Computed values

Cd₂HgBr₆ in P3̄1m was studied in DD-r2SCANH with spin-orbit coupling, where its excess of the least direct gap over the band gap by DD-r2SCANH equals 0.22 eV.
CdSrGe₂O₆ in R3 was studied in DD-r2SCANH with spin-orbit coupling, where its excess of the least direct gap over the band gap by DD-r2SCANH equals 0.16 eV.
Within DD-r2SCANH with spin-orbit coupling, TaNaXe₂Cl₆ in Fm3̄m is found to have an excess of the least direct gap over the band gap by DD-r2SCANH of 0.11 eV.
SnGaLiS₄ in I4̄ was studied in DD-r2SCANH with spin-orbit coupling, where its excess of the least direct gap over the band gap by DD-r2SCANH equals 0.00 eV.
Within DD-r2SCANH with spin-orbit coupling, cesium silver bismuth chloride in P3̄m1 is found to have an excess of the least direct gap over the band gap by DD-r2SCANH of 0.11 eV.
NaBrCl₂ in R3̄m was studied in DD-r2SCANH with spin-orbit coupling, where its excess of the least direct gap over the band gap by DD-r2SCANH equals 0.16 eV.
Within DD-r2SCANH with spin-orbit coupling, defect chalcopyrite Al₂CdTe₄ in I4̄ is found to have an excess of the least direct gap over the band gap by DD-r2SCANH of 0.00 eV.
Within DD-r2SCANH with spin-orbit coupling, HgSnP2Se6 in P-1 is found to have an excess of the least direct gap over the band gap by DD-r2SCANH of 0.02 eV.